| Crystal | System | Theory | Remark | Result |
|---|---|---|---|---|
| CN/RhSi(011) adlayer system with Si termination (MnP-type, b < a < c) | 1.58 nm² of surface per periodic cell | r2SCAN+rVV10//rev-vdW-DF2 | not checked against measurements; the surface itself rearranges; at best metastable in rev-vdW-DF2; may be far too high, as forms that rebuild the surface were set aside | average formation energy per adsorbate at a coverage of 12.6 nm⁻², relative to gas-phase CH4, NH3 and H2 3.65 eV |
| an adlayer of OH on Ir(211) | 1.09 nm² cell | r2SCAN+rVV10//rev-vdW-DF2 | at best metastable in rev-vdW-DF2; lies above a mixture of thinner and denser layers in rev-vdW-DF2 | mean formation energy per adsorbate at 7.3 per nm², against H2O(g) and H2(g) -0.41 eV; mean formation energy per adsorbate at 9.1 per nm², against H2O(g) and H2(g) -0.37 eV |
| atomic Si adsorbed on Si-terminated NiSi2(111) | 1.15 nm² of surface per periodic cell | rev-vdW-DF2 | not checked against measurements; at best metastable in rev-vdW-DF2 | mean formation energy per adsorbate at 16.5 per nm², against SiH4(g) and H2(g) 0.07 eV |
| adsorbed layer of atomic carbon on NiSi(010) (Ni/Si-terminated, cell axes b < a < c) | 1.16 nm² of surface per periodic cell | RPBE//rev-vdW-DF2 | not checked against measurements; the surface itself rearranges | mean formation energy per adsorbate at 8.7 per nm², against CH4(g) and H2(g) 2.65 eV; mean formation energy per adsorbate at 10.4 per nm², against CH4(g) and H2(g) 2.73 eV; mean formation energy per adsorbate at 11.3 per nm², against CH4(g) and H2(g) 2.83 eV |